Relaxed structures from a DFT study of the reaction SiH2Cl2* → SiHCl2* + H* on Si-terminated TaSi2(10-12) precovered with 7.9 Br per nm²

They can include metastable forms and reference structures, such as a clean host or a free molecule. Learned potentials proposed many of the starting structures, and made any amorphous part.

A slab (Br12Si60Ta27), relaxed in rev-vdW-DF2 with the first 45 atoms held:
99
Lattice="14.3049 0 0 -4.6427 10.6756 0 0 0 25" pbc="T T F"
Si 10.787 1.638 6
Si 6.519 2.264 6.038
Si -0.298 5.197 6
Si 9.74 5.822 6.038
Si 2.923 8.755 6
Si -1.344 9.381 6.038
Si 13.721 0.529 6.488
Si 2.636 4.087 6.488
Si 5.857 7.646 6.488
Ta 8.317 0.564 6.88
Si 4.068 1.101 6.86
Ta 11.538 4.123 6.88
Si 7.289 4.66 6.86
Ta 0.454 7.681 6.88
Si 10.509 8.218 6.86
Ta 0.257 3.004 7.31
Ta 3.478 6.563 7.31
Ta 6.698 10.121 7.31
Ta 1.67 0.107 7.74
Ta 4.891 3.665 7.74
Ta 8.112 7.224 7.74
Si 9.069 3.049 7.759
Si -2.015 6.607 7.759
Si 1.205 10.166 7.759
Si 12.182 1.921 8.132
Si 1.098 5.48 8.132
Si 4.319 9.038 8.132
Si 6.761 2.045 8.581
Si 2.493 2.671 8.62
Si 9.981 5.604 8.581
Si 5.714 6.229 8.62
Si -1.103 9.162 8.581
Si 8.935 9.788 8.62
Si 9.695 0.936 9.069
Si -1.389 4.494 9.069
Si 1.831 8.053 9.069
Si 0.042 1.508 9.442
Si 3.263 5.067 9.442
Si 6.483 8.625 9.442
Ta 4.291 0.971 9.461
Ta 7.512 4.53 9.461
Ta 10.733 8.088 9.461
Ta 10.536 3.411 9.891
Ta -0.548 6.97 9.891
Ta 2.672 10.528 9.891
Ta 0.865 4.042 10.24
Ta 11.951 0.522 10.306
Si 5.039 3.46 10.305
Si 8.277 7.01 10.324
Ta 4.087 7.622 10.316
Si -2.797 10.57 10.35
Si 8.187 2.324 10.68
Si 11.387 5.875 10.694
Si 0.294 9.431 10.691
Si 2.779 2.49 11.13
Si 4.912 10.227 11.149
Si 5.879 5.983 11.204
Si 9.119 9.567 11.216
Si 12.779 3.061 11.311
Si 1.669 6.625 11.277
Si 5.696 1.354 11.639
Si 8.904 4.899 11.73
Si -2.171 8.479 11.748
Ta 3.492 4.92 11.977
Ta 6.702 8.562 11.969
Ta 0.377 1.424 12.064
Si 10.422 1.964 12.124
Si 2.43 9.025 12.09
Si -0.818 5.54 12.152
Ta 6.547 3.783 12.39
Ta 9.775 7.337 12.419
Ta 3.295 0.308 12.502
Ta 7.926 0.844 12.795
Si 1.079 4.326 12.787
Ta 11.136 4.463 12.866
Si 4.401 7.949 12.899
Ta 0.067 8.014 12.889
Si 11.949 0.341 12.978
Si 7.377 6.353 13.064
Si 4.308 2.719 13.178
Si -3.738 9.838 13.204
Si 8.83 3.097 13.486
Si 0.95 10.372 13.457
Si -2.287 6.761 13.774
Si 5.211 10.057 13.841
Si 2.061 2.482 13.887
Si 13.5 1.456 14.345
Br 3.667 6.259 14.318
Br 9.129 8.487 14.789
Br -1.42 3.66 14.884
Br 6.615 5.053 14.894
Br -2.073 10.101 15.02
Br 6.735 0.582 15.29
Br 9.76 4.141 15.318
Br 0.8 7.669 15.269
Br 5.505 9.489 16.04
Br 2.113 2.978 16.103
Br -2.376 6.751 16.093
Br 13.537 0.726 16.475
